We ran PBEsol on LiLuS2 (I41/amd) and found that its V/N is 18.8 A^3/atom. We ran PBEsol on Cu2IrGa (P4/mmm) and found that its C13 is 158.1 GPa, its C33 is 274.3 GPa, its C44 is 108.3 GPa, its νH is 0.324, its speed of sound (longitudinal, polycrystalline) is 4.970 km s⁻¹ and its vt (polycrystal) is 2.534 km s⁻¹. When bcc SF₆ (Im3̄m) is calculated with EV93, the calculated minimum direct band gap is 6.881 eV. When tetragonal HfTaTi₂N₄ (I4/mmm) (using the HfZrTi₂N₄ cell parameters) is calculated with PBEsol, the DOS near EF (about ±0.2 eV) is 0.443 states/eV per atom. We ran PBEsol on hexagonal LaYNi₄In₂ (P6̄m2) (remark: without LO-TO splitting) and found that its top zone-centre optical mode is 212 cm-1. We ran LDA on Ba4O3 (P-43m) (+3.6% biaxial strain in the (111) plane, other dimensions held) (remark: doubtful: the gap is so narrow that the bands may be crossed or inverted) and found that its calculated minimum direct band gap is 0.264 eV. We ran HSE06 on tetragonal Ti₂Cu₂Si₂AsP (P4mm) and found that its softest optical mode frequency at q = 0 (negative if unstable) is 106.6 cm-1. When PdPt5Ge3 (Amm2) is calculated with AM05, the DOS near EF (about ±0.4 eV) is 0.244 states/eV per atom.